Computed values

* YCuMgS3 (Cmcm): r2SCAN formation energy per atom -1.57 eV atom⁻¹
* InGaS$_{2}$ (R3m, No. 160): r2SCAN formation energy per atom -0.70 eV atom⁻¹
* BiInSe3 (R3m): HSE06+D3 formation energy per atom -0.48 eV atom⁻¹
* CuHgSeI (Pna2$_{1}$, No. 33): r2SCAN+rVV10 formation energy per atom -0.24 eV atom⁻¹